Relaxed structures from a DFT study of interstitial H at the perfect 60° dislocation in Si (Fd-3m)

They can include metastable forms and reference structures, such as a clean host or a free molecule. Learned potentials proposed many of the starting structures, and made any amorphous part.

The defect in the dipole's cell (HSi576, net moment 1 μB), relaxed in r2SCAN:
577
Lattice="18.2425 -18.9558 -1.0481 21.6862 18.9558 0.6063 0 0 15.3992" pbc="T T T"
Si 23.811 -0.402 -0.186
Si 25.949 0.449 -0.195
Si 17.618 -2.761 -0.064
Si 19.827 -16.203 0.009
Si 22.109 -15.407 0.021
Si 20.041 -6.721 0.048
Si 22.25 -5.926 0.045
Si 15.47 -3.598 0.006
Si 22.082 -3.561 -0.039
Si 24.285 -2.741 -0.025
Si 15.521 -15.402 0.067
Si 15.652 -13.06 0.135
Si 22.267 -13.042 0.07
Si 24.538 -12.284 0.11
Si 17.853 -12.239 0.088
Si 17.891 -9.883 0.106
Si 24.572 -9.896 0.106
Si 20.1 -9.083 0.08
Si 13.496 -6.834 0.144
Si 26.791 -6.694 0.115
Si 15.636 -5.95 0.086
Si 28.691 -3.45 0.075
Si 11.298 -3.18 0.141
Si 13.537 -9.152 0.174
Si 26.821 -9.106 0.164
Si 29.025 -5.828 0.172
H 30.268 -2.775 0.236
Si 11.338 -9.883 0.342
Si 10.893 -0.932 0.33
Si 31.974 -2.509 0.398
Si 9.126 -6.143 0.481
Si 38.808 -0.425 0.513
Si 32.365 -0.208 0.457
Si 34.606 0.472 0.519
Si 6.912 -6.786 0.604
Si 9.143 -3.857 0.587
Si 34.998 2.786 0.733
Si 4.995 -2.747 0.755
Si 30.795 3.839 0.897
Si 33.024 6.767 0.88
Si 5.439 -0.411 0.968
Si 7.713 0.311 1.037
Si 1.155 0.412 0.973
Si 30.809 6.125 1.002
Si 29.061 0.891 1.15
Si 8.402 2.62 1.132
Si 28.596 9.864 1.141
Si 28.645 3.142 1.338
Si 10.842 3.291 1.341
Si 10.841 5.745 1.294
Si 26.439 6.811 1.336
Si 13.085 9.065 1.312
Si 26.398 9.131 1.308
Si 24.304 13.066 1.349
Si 17.676 5.913 1.432
Si 24.295 5.935 1.396
Si 13.093 6.638 1.358
Si 19.887 6.709 1.431
Si 19.836 9.073 1.401
Si 15.343 9.863 1.374
Si 22.048 9.877 1.377
Si 22.098 12.236 1.396
Si 15.397 12.257 1.373
Si 17.672 13.02 1.414
Si 24.464 15.418 1.418
Si 15.62 2.727 1.494
Si 22.306 2.748 1.541
Si 17.828 3.548 1.514
Si 24.457 3.583 1.476
Si 17.857 15.386 1.467
Si 20.136 16.188 1.477
Si 13.973 -0.457 1.674
Si 20.531 -0.412 1.725
Si 27.174 -0.292 1.747
Si 16.111 0.389 1.661
Si 22.708 0.405 1.732
Si 18.768 -15.398 1.948
Si 18.743 -3.568 1.878
Si 14.371 -2.807 1.925
Si 20.924 -2.761 1.866
Si 16.535 -16.233 1.973
Si 18.931 -13.038 2.003
Si 21.168 -12.24 1.997
Si 21.213 -9.873 2.006
Si 16.793 -9.097 2.037
Si 23.448 -9.086 2.022
Si 16.732 -6.744 2.012
Si 23.403 -6.707 1.984
Si 18.915 -5.928 1.966
Si 25.633 -5.893 2.022
Si 12.361 -3.909 2.045
Si 25.476 -3.51 1.955
Si 27.686 -2.619 2.02
Si 14.579 -12.259 2.069
Si 14.61 -9.923 2.096
Si 27.969 -9.922 2.108
Si 30.219 -6.609 2.128
Si 12.432 -6.191 2.122
Si 32.524 -5.878 2.242
Si 10.235 -9.165 2.305
Si 31.194 0.716 2.269
Si 10.227 -6.864 2.366
Si 32.758 -3.502 2.354
Si 35.064 -2.761 2.378
Si 35.534 -0.419 2.446
Si 8.125 -2.952 2.546
Si 37.796 0.385 2.462
Si 5.865 -5.965 2.552
Si 5.94 -3.638 2.648
Si 33.965 3.621 2.675
Si 10.846 -0.899 2.774
Si 31.758 2.943 2.765
Si 34.058 5.949 2.778
Si 2.198 -0.398 2.899
Si 4.485 0.405 2.937
Si 8.569 -0.67 2.957
Si 4.957 2.742 2.994
Si 29.716 6.825 2.977
Si 29.696 9.128 3.037
Si 7.302 3.464 3.06
Si 7.419 5.855 3.092
Si 27.552 6.04 3.241
Si 9.708 6.599 3.196
Si 11.958 9.909 3.215
Si 25.309 9.932 3.226
Si 12.149 2.626 3.321
Si 14.285 5.88 3.304
Si 16.52 6.693 3.345
Si 23.19 6.727 3.319
Si 16.482 9.073 3.309
Si 23.136 9.081 3.295
Si 18.722 9.86 3.327
Si 18.777 12.228 3.338
Si 25.345 12.258 3.259
Si 21.018 13.029 3.333
Si 25.557 2.794 3.417
Si 14.394 3.496 3.383
Si 21.173 3.558 3.447
Si 27.648 3.713 3.368
Si 21.006 5.917 3.363
Si 21.203 15.389 3.393
Si 23.444 16.219 3.373
Si 12.688 0.307 3.501
Si 18.99 2.749 3.461
Si 17.217 -0.422 3.629
Si 19.379 0.402 3.622
Si 23.917 -0.391 3.68
Si 26.087 0.485 3.681
Si 22.077 -3.557 3.82
Si 17.626 -2.766 3.794
Si 24.282 -2.742 3.847
Si 19.832 -16.195 3.863
Si 15.474 -15.429 3.903
Si 22.111 -15.393 3.872
Si 22.274 -13.028 3.92
Si 17.841 -12.251 3.936
Si 20.095 -9.087 3.929
Si 20.04 -6.722 3.896
Si 15.635 -5.956 3.941
Si 22.25 -5.924 3.896
Si 15.481 -3.601 3.851
Si 11.219 -3 3.854
Si 15.632 -13.076 3.974
Si 24.546 -12.266 3.958
Si 17.884 -9.891 3.955
Si 24.589 -9.874 3.954
Si 26.845 -9.075 4.013
Si 13.509 -6.872 4.049
Si 26.83 -6.651 3.966
Si 29.082 -5.761 4.026
Si 29.079 -3.314 3.958
Si 13.541 -9.182 4.054
Si 11.336 -9.903 4.198
Si 31.519 -2.634 4.189
Si 32.079 -0.3 4.208
Si 9.135 -6.098 4.318
Si 34.422 0.415 4.328
Si 6.922 -6.759 4.445
Si 9.136 -3.799 4.41
Si 38.827 -0.427 4.374
Si 5.021 -2.749 4.622
Si 34.932 2.739 4.565
Si 33.015 6.745 4.739
Si 1.149 0.421 4.821
Si 30.805 3.787 4.773
Si 5.541 -0.424 4.859
Si 30.801 6.084 4.865
Si 7.884 0.289 4.975
Si 8.436 2.625 4.993
Si 28.599 9.888 4.985
Si 10.847 5.749 5.149
Si 26.426 6.852 5.131
Si 26.394 9.163 5.127
Si 10.857 3.299 5.199
Si 24.296 5.941 5.239
Si 13.096 6.64 5.208
Si 13.086 9.066 5.162
Si 15.344 9.862 5.226
Si 22.049 9.876 5.229
Si 22.1 12.237 5.249
Si 15.393 12.254 5.226
Si 24.311 13.061 5.211
Si 15.609 2.727 5.341
Si 28.72 2.98 5.324
Si 24.447 3.586 5.329
Si 17.672 5.91 5.284
Si 19.886 6.707 5.285
Si 19.836 9.072 5.254
Si 17.671 13.018 5.266
Si 17.885 15.382 5.34
Si 24.48 15.416 5.284
Si 20.154 16.187 5.339
Si 22.299 2.754 5.385
Si 17.824 3.543 5.365
Si 13.839 -0.501 5.496
Si 16.005 0.379 5.496
Si 22.708 0.411 5.548
Si 20.544 -0.413 5.556
Si 18.744 -3.572 5.735
Si 20.922 -2.761 5.721
Si 27.246 -0.319 5.674
Si 16.513 -16.231 5.814
Si 18.755 -15.401 5.795
Si 21.166 -12.241 5.848
Si 23.409 -6.705 5.833
Si 18.921 -5.93 5.817
Si 12.287 -3.74 5.808
Si 25.532 -3.508 5.786
Si 14.371 -2.81 5.761
Si 27.785 -2.638 5.842
Si 18.926 -13.041 5.852
Si 14.593 -12.276 5.924
Si 21.213 -9.873 5.856
Si 16.796 -9.096 5.887
Si 23.452 -9.085 5.871
Si 16.739 -6.742 5.862
Si 12.383 -6.064 5.938
Si 25.644 -5.89 5.871
Si 14.626 -9.951 5.956
Si 27.973 -9.914 5.958
Si 30.226 -6.609 5.98
Si 10.237 -9.145 6.146
Si 32.516 -5.867 6.09
Si 32.644 -3.476 6.128
Si 10.218 -6.843 6.206
Si 34.998 -2.752 6.194
Si 31.376 0.654 6.223
Si 35.474 -0.416 6.251
Si 37.761 0.387 6.288
Si 5.883 -5.96 6.407
Si 8.189 -2.951 6.419
Si 29.096 0.878 6.403
Si 5.988 -3.63 6.511
Si 34.003 3.623 6.537
Si 31.816 2.936 6.636
Si 34.073 5.949 6.632
Si 2.182 -0.394 6.732
Si 4.448 0.417 6.748
Si 4.958 2.749 6.837
Si 29.707 6.848 6.817
Si 8.773 -0.727 6.915
Si 7.303 3.481 6.9
Si 7.42 5.867 6.937
Si 29.699 9.148 6.877
Si 9.708 6.607 7.045
Si 27.575 3.888 7.134
Si 27.503 6.17 7.059
Si 23.143 9.082 7.146
Si 11.961 9.911 7.067
Si 25.328 9.906 7.087
Si 25.364 12.244 7.116
Si 12.152 2.594 7.18
Si 14.391 3.487 7.236
Si 14.281 5.873 7.156
Si 21.014 5.915 7.214
Si 16.516 6.689 7.196
Si 23.199 6.729 7.169
Si 16.479 9.069 7.16
Si 18.719 9.857 7.178
Si 18.772 12.224 7.189
Si 21.013 13.025 7.183
Si 21.204 15.384 7.25
Si 23.436 16.223 7.221
Si 18.992 2.749 7.31
Si 25.56 2.792 7.254
Si 21.177 3.556 7.299
Si 17.213 -0.417 7.443
Si 12.751 0.28 7.425
Si 23.818 -0.401 7.513
Si 19.389 0.402 7.45
Si 25.959 0.442 7.503
Si 17.608 -2.761 7.635
Si 19.827 -16.2 7.709
Si 22.112 -15.402 7.721
Si 20.041 -6.723 7.748
Si 22.252 -5.925 7.744
Si 15.463 -3.598 7.705
Si 22.096 -3.56 7.659
Si 24.306 -2.739 7.676
Si 15.486 -15.432 7.766
Si 15.636 -13.081 7.834
Si 22.274 -13.033 7.77
Si 17.842 -12.25 7.787
Si 24.548 -12.27 7.81
Si 17.886 -9.891 7.805
Si 24.591 -9.875 7.806
Si 20.097 -9.086 7.78
Si 13.494 -6.834 7.843
Si 26.838 -6.647 7.817
Si 15.634 -5.95 7.785
Si 29.091 -3.302 7.83
Si 11.298 -3.18 7.841
Si 13.536 -9.152 7.874
Si 26.847 -9.073 7.864
Si 29.091 -5.755 7.881
Si 11.337 -9.882 8.042
Si 10.894 -0.932 8.03
Si 31.54 -2.631 8.056
Si 32.235 -0.323 8.146
Si 9.126 -6.142 8.181
Si 38.804 -0.424 8.213
Si 34.511 0.399 8.217
Si 6.912 -6.785 8.304
Si 9.144 -3.857 8.287
Si 34.952 2.734 8.429
Si 5.003 -2.747 8.455
Si 30.795 3.84 8.596
Si 33.023 6.768 8.579
Si 5.444 -0.411 8.668
Si 7.716 0.311 8.737
Si 1.154 0.412 8.673
Si 30.809 6.126 8.701
Si 29.048 0.91 8.85
Si 8.405 2.621 8.832
Si 28.596 9.865 8.841
Si 28.641 3.158 9.039
Si 10.844 3.292 9.04
Si 10.842 5.746 8.994
Si 26.439 6.812 9.038
Si 13.086 9.064 9.012
Si 26.398 9.131 9.009
Si 24.306 13.064 9.049
Si 17.675 5.914 9.132
Si 24.295 5.934 9.095
Si 13.094 6.638 9.058
Si 19.888 6.709 9.131
Si 19.837 9.072 9.102
Si 15.342 9.866 9.074
Si 22.049 9.875 9.077
Si 22.099 12.234 9.096
Si 15.389 12.261 9.074
Si 17.665 13.023 9.114
Si 24.474 15.415 9.119
Si 15.62 2.727 9.193
Si 22.306 2.748 9.239
Si 17.828 3.548 9.214
Si 24.458 3.582 9.173
Si 17.836 15.391 9.168
Si 20.126 16.188 9.178
Si 13.972 -0.456 9.373
Si 20.53 -0.412 9.421
Si 16.11 0.39 9.361
Si 22.707 0.406 9.428
Si 27.181 -0.293 9.452
Si 18.762 -15.398 9.645
Si 18.736 -3.57 9.57
Si 25.53 -3.498 9.634
Si 14.369 -2.807 9.626
Si 20.914 -2.762 9.553
Si 16.526 -16.236 9.669
Si 18.93 -13.038 9.701
Si 21.168 -12.238 9.695
Si 21.216 -9.871 9.704
Si 16.79 -9.099 9.735
Si 23.453 -9.081 9.72
Si 16.73 -6.746 9.709
Si 23.412 -6.701 9.681
Si 18.912 -5.93 9.663
Si 25.645 -5.883 9.716
Si 12.36 -3.909 9.746
Si 27.775 -2.608 9.691
Si 14.575 -12.263 9.767
Si 14.607 -9.927 9.794
Si 27.972 -9.92 9.808
Si 30.225 -6.617 9.832
Si 12.432 -6.191 9.822
Si 32.515 -5.876 9.948
Si 10.234 -9.164 10.005
Si 32.636 -3.49 9.996
Si 31.173 0.711 9.967
Si 10.227 -6.864 10.066
Si 34.992 -2.758 10.054
Si 35.51 -0.429 10.138
Si 8.128 -2.952 10.247
Si 37.779 0.383 10.155
Si 5.865 -5.965 10.252
Si 5.944 -3.639 10.349
Si 33.958 3.614 10.371
Si 10.848 -0.899 10.475
Si 31.754 2.935 10.462
Si 34.055 5.944 10.475
Si 2.201 -0.399 10.596
Si 4.487 0.405 10.635
Si 8.571 -0.67 10.658
Si 4.959 2.743 10.693
Si 29.715 6.825 10.676
Si 29.696 9.128 10.737
Si 7.303 3.465 10.758
Si 7.421 5.857 10.791
Si 27.551 6.04 10.944
Si 9.708 6.6 10.895
Si 11.96 9.905 10.918
Si 25.31 9.931 10.927
Si 12.149 2.626 11.021
Si 14.285 5.879 11.004
Si 16.52 6.694 11.045
Si 23.19 6.726 11.019
Si 16.481 9.075 11.009
Si 23.137 9.08 10.995
Si 18.721 9.86 11.026
Si 18.774 12.228 11.036
Si 25.346 12.257 10.96
Si 21.017 13.028 11.031
Si 25.556 2.796 11.116
Si 14.395 3.496 11.083
Si 21.173 3.558 11.145
Si 27.649 3.712 11.074
Si 21.006 5.916 11.062
Si 21.208 15.388 11.084
Si 23.448 16.218 11.068
Si 12.689 0.307 11.202
Si 18.99 2.749 11.16
Si 17.216 -0.423 11.327
Si 19.379 0.402 11.319
Si 23.912 -0.39 11.375
Si 26.082 0.486 11.379
Si 15.481 -3.602 11.549
Si 22.067 -3.56 11.494
Si 17.626 -2.766 11.49
Si 24.267 -2.743 11.503
Si 19.831 -16.195 11.557
Si 15.471 -15.431 11.602
Si 22.111 -15.394 11.569
Si 22.273 -13.029 11.618
Si 17.84 -12.253 11.634
Si 20.094 -9.088 11.626
Si 20.037 -6.724 11.592
Si 15.635 -5.957 11.64
Si 22.247 -5.926 11.588
Si 11.22 -3 11.556
Si 15.63 -13.077 11.672
Si 24.545 -12.267 11.656
Si 17.883 -9.893 11.652
Si 24.588 -9.875 11.653
Si 26.843 -9.077 11.712
Si 13.508 -6.874 11.748
Si 26.828 -6.653 11.664
Si 29.079 -5.762 11.726
Si 29.063 -3.314 11.679
Si 13.54 -9.184 11.753
Si 11.334 -9.906 11.897
Si 31.503 -2.631 11.909
Si 32.073 -0.299 11.908
Si 9.135 -6.098 12.019
Si 34.418 0.412 12.028
Si 6.922 -6.759 12.145
Si 9.137 -3.799 12.112
Si 38.825 -0.428 12.061
Si 5.021 -2.749 12.321
Si 34.929 2.737 12.263
Si 33.013 6.741 12.436
Si 1.148 0.421 12.514
Si 30.802 3.78 12.471
Si 5.541 -0.424 12.558
Si 30.799 6.08 12.563
Si 7.884 0.289 12.674
Si 8.436 2.625 12.692
Si 28.599 9.888 12.685
Si 10.847 5.748 12.848
Si 26.427 6.851 12.833
Si 26.395 9.162 12.829
Si 10.857 3.298 12.899
Si 24.296 5.942 12.939
Si 13.097 6.638 12.909
Si 13.086 9.063 12.863
Si 15.342 9.864 12.927
Si 22.049 9.876 12.927
Si 22.1 12.236 12.947
Si 15.39 12.257 12.928
Si 24.31 13.061 12.91
Si 15.61 2.726 13.041
Si 28.722 2.962 13.027
Si 24.445 3.587 13.028
Si 17.672 5.91 12.983
Si 19.886 6.706 12.984
Si 19.836 9.071 12.952
Si 17.668 13.018 12.964
Si 17.87 15.384 13.002
Si 24.48 15.416 12.981
Si 20.145 16.187 13.016
Si 22.298 2.754 13.083
Si 17.825 3.542 13.064
Si 13.841 -0.502 13.196
Si 16.006 0.378 13.196
Si 22.705 0.41 13.245
Si 20.542 -0.413 13.253
Si 18.747 -3.572 13.429
Si 25.445 -3.527 13.45
Si 20.927 -2.761 13.41
Si 27.228 -0.318 13.376
Si 16.52 -16.229 13.51
Si 18.76 -15.401 13.492
Si 21.164 -12.244 13.546
Si 23.394 -6.716 13.529
Si 18.922 -5.93 13.515
Si 12.29 -3.74 13.509
Si 14.374 -2.811 13.462
Si 27.651 -2.659 13.482
Si 18.926 -13.041 13.55
Si 14.595 -12.275 13.623
Si 21.208 -9.877 13.553
Si 16.798 -9.095 13.586
Si 23.444 -9.094 13.569
Si 16.74 -6.741 13.56
Si 12.384 -6.065 13.638
Si 25.623 -5.905 13.563
Si 14.626 -9.949 13.654
Si 27.969 -9.918 13.658
Si 30.22 -6.609 13.678
Si 10.238 -9.147 13.845
Si 32.518 -5.865 13.799
Si 32.721 -3.478 13.795
Si 10.219 -6.844 13.905
Si 35.043 -2.751 13.88
Si 35.495 -0.409 13.944
Si 31.389 0.654 13.927
Si 37.776 0.388 13.982
Si 5.882 -5.96 14.107
Si 8.187 -2.951 14.12
Si 29.102 0.852 14.108
Si 5.985 -3.63 14.212
Si 34.007 3.626 14.237
Si 31.817 2.94 14.336
Si 34.073 5.952 14.33
Si 2.177 -0.394 14.427
Si 4.445 0.416 14.445
Si 4.956 2.747 14.534
Si 29.707 6.845 14.516
Si 8.771 -0.727 14.615
Si 7.302 3.479 14.599
Si 7.417 5.865 14.636
Si 29.699 9.146 14.577
Si 9.707 6.605 14.743
Si 27.579 3.878 14.835
Si 27.505 6.162 14.759
Si 23.142 9.083 14.846
Si 11.959 9.91 14.767
Si 25.327 9.907 14.786
Si 25.363 12.245 14.815
Si 12.151 2.594 14.879
Si 14.391 3.486 14.936
Si 14.281 5.872 14.857
Si 21.014 5.915 14.913
Si 16.516 6.688 14.895
Si 23.199 6.729 14.869
Si 16.479 9.068 14.858
Si 18.718 9.857 14.876
Si 18.773 12.225 14.886
Si 21.013 13.025 14.88
Si 21.194 15.385 14.937
Si 23.428 16.224 14.913
Si 18.993 2.748 15.01
Si 25.557 2.797 14.954
Si 21.178 3.555 14.999
Si 17.215 -0.418 15.143
Si 12.751 0.28 15.124
Si 19.391 0.4 15.151
